According to DFT (PBEsol), the neutral tantalum vacancy (V_Ta) in Ga4Ta2ScYAs4 (space group C222, No. 21) (24-atom supercell, referenced to the pure elements) has a defect formation energy of 1.95 eV.
At the DFT (PBEsol) level, GaAlZrHf5N2 (space group Cm, No. 8) shows a density of 11.30 g/cm³, a mean distance to the nearest neighbour of 2.341 Å, a lattice constant a of 11.28 Å, a lattice constant b of 3.304 Å, a lattice constant c of 8.736 Å and a β of the conventional cell of 90.02 °.
According to DFT (PBEsol), Li3Cu (space group Pm-3m) has a volume of 14.7 Å³ per atom.
At the PET-OMat-S (machine-learned potential) level, GeSi2C2Sn (space group Cm, No. 8) (remark: without LO-TO splitting) shows a top optical phonon of 754 cm⁻¹.
According to r2SCAN meta-GGA, neutral beryllium on the zinc site (Be_Zn) in ZnBeSe2 (space group R3m, No. 160) (28-atom supercell, referenced to the pure elements) has a defect formation energy of -0.29 eV.
At the r2SCAN meta-GGA level, the (11-20) surface of CSi3 (space group P3m1) (5.1 Å film) shows a work function of 5.32 eV.
At the r2SCAN meta-GGA level, the neutral phosphorus vacancy (V_P) (4-fold site) in copper diphosphide (space group P2_1/c, No. 14) (24-atom simulation cell) shows a mean outward shift of the defect site's first shell of neighbours of 0.035 Å and a largest shift of a host atom of 0.508 Å.
At the PBE+D3(BJ) level, hexagonal close-packed lutetium shows a density of states within about 0.2 eV of the Fermi level of 1.738 states/eV per atom and a mean Fermi velocity of 2.931 10⁵ m/s.